Simulation summary

Task: estimate the PBEsol+DMFT result for Ti$_4$WIn$_3$ [P4/mmm, #123].
Answer: largest long-lived d-shell local moment in the paramagnetic state 0.323 μB, largest instantaneous d-shell magnetic moment 1.698 μB and quasiparticle mass renormalization 1.239

Q: What does PBEsol+DMFT give for CoAl$_6$ [R$\bar{3}$m, #166]?
A: The largest long-lived d-shell local moment in the paramagnetic state is 0.339 μB, the largest instantaneous d-shell magnetic moment is 1.400 μB and the quasiparticle mass renormalization is 1.394.

Task: estimate the PBEsol+DMFT result for Ba$_2$PtPdSn$_4$ [Amm2, #38].
Answer: largest long-lived d-shell local moment in the paramagnetic state 0.014 μB, largest instantaneous d-shell magnetic moment 0.657 μB and quasiparticle mass renormalization 1.002

Q: What does PBEsol+DMFT give for FeRhAu [P4/nmm, #129]?
A: The largest long-lived d-shell local moment in the paramagnetic state is 2.481 μB and the largest instantaneous d-shell magnetic moment is 2.748 μB.